Calculated properties

At the PBEsol level, δ-Al3Ni2 in P-3m1 (-2% uniaxial strain along [11-20]) shows an electronic density of states near the Fermi level (within about 0.2 eV) of 0.259 states/eV per atom, an E(ε) − E(0) of 3.737 meV/atom and a σ_uniaxial (tensile > 0) of -4.436 GPa.
According to rVV10, ScBr2I in C2/m, No. 12 has a mean atomic volume of 33.2 Å³ per atom.
According to BEEF-vdW, Sb2CrO2Se3 in I4/mmm, No. 139 has a net spin moment of 0.34 μB per atom.
According to r2SCAN, InGaAl2N4 in Cm, No. 8 has a mean atomic volume of 11.8 Å³ per atom.